DFT results

| compound | symmetry | system | functional | result | lab value |
|---|---|---|---|---|---|
| Ba2Cd3O5 | C2/m | - | HSE06 | calculated E$_{gap}$ 1.79 eV | - |
| Mg$_{11}$GeTe$_{8}$Se$_{4}$ | No. 1 | - | HSEsol | formation energy per atom -1.02 eV atom⁻¹ | - |
| ZrPt5Al | P4/mmm | (111) surface | r2SCAN | γ$_{surf}$ 2.09 J m⁻² | - |
| beta-Li$_{2}$TiO$_{3}$ | No. 15 | - | r2SCAN | formation energy per atom -2.87 eV atom⁻¹ | formation enthalpy -1670 kJ/mol |
| La$_{2}$TiVO$_{6}$ | No. 14 | - | r2SCAN | formation energy per atom -3.43 eV atom⁻¹ | - |
| Y$_{7}$Ni$_{8}$AlF$_{40}$ | No. 3 | - | r2SCAN+U | ρ$_{calc}$ 4.00 g/cc; formation energy with respect to competing phases 91 meV per atom | - |
| SrLu$_{2}$Se$_{4}$ | No. 62 | - | r2SCAN | formation energy with respect to competing phases -28 meV per atom | - |
| NaMgScGe$_{2}$Se$_{6}$ | No. 149 | - | r2SCAN+rVV10 | cell volume per atom 25.3 Å³/atom | - |
| ScVO$_{4}$ | No. 62 | - | r2SCAN+rVV10 | ρ$_{calc}$ 3.41 g/cc; cohesive energy 6.55 eV atom⁻¹ | ScVO4 (I41/amd): density 3600 kg/m³ |
| Ba$_{12}$HgPt$_{5}$O$_{18}$ | No. 12 | spin polarisation off | HSE06 | cell volume per atom 17.8 Å³/atom | - |
| NaMg$_{3}$AlTe$_{5}$ | No. 198 | - | HSE06 | calculated E$_{g}$ (direct) 2.97 eV | - |
| RbScF$_{4}$ | No. 59 | - | r2SCAN | net magnetic moment μ 0.00 μB/atom | - |
| Sn$_{2}$Ta$_{2}$O$_{7}$ | No. 227 | - | r2SCAN+rVV10 | formation energy per atom -2.42 eV atom⁻¹ | - |
| V5W3Re10Al2 | I4/mmm | (118) surface | r2SCAN | γ$_{surf}$ 3.51 J m⁻² | - |
| CsNa2As | Pmmn | - | r2SCAN+rVV10 | net magnetic moment μ 0.00 μB/atom | - |
| Cs$_{2}$Y$_{2}$Ti$_{3}$O$_{10}$ | No. 14 | (1 0 0) facet | r2SCAN+U+rVV10 | γ$_{surf}$ 0.18 J m⁻² | - |